Crystal & Space group & Case & Functional & Remark & γ_surf [J/m2] & experiment \\
\hline
Ba2PbAs2 & Cmc21 & (100) surface, 4.5 Å film & DFT-PBEsol & - & 0.4 & - \\
wurtzite cadmium(II) telluride(10-10) surface & P63mc, #186 & 11.8 Å slab & PET-OMat-S (machine-learned potential) & - & 0.2 & - \\
B3 titanium(IV) carbide(110) surface & - & 5.0 Å slab & DFT (LDA) & doubtful: it includes the strain energy of another functional's geometry & 2.2 & TiC (Fm-3m): mean surface energy = 1.19 J/m² (face) \\
Sr2HfO4 & Pbam & (010) surface, 5.2 Å film & PET-OMat-S+D3(BJ) (machine-learned potential) & - & 1.4 & - \\
trigonal ordered Cd0.5Hg0.5Se(11-20) surface & P3m1, #156 & 8.7 Å slab & PET-OMAD-S (machine-learned potential) & - & 0.2 & - \\
rhombohedral ZrNbBSi(11-20) surface & R3m, #160 & 6.8 Å slab & PET-OMat-S (machine-learned potential) & - & 2.2 & - \\
cubic MnNiAs(110) surface & F-43m, #216 & 6.0 Å slab & DFT-PBE & - & 1.3 & - \\
monoclinic PtNi3(100) surface & C2/m, #12 & 8.5 Å slab & DFT (LDA) & doubtful: it includes the strain energy of another functional's geometry & 2.7 & - \\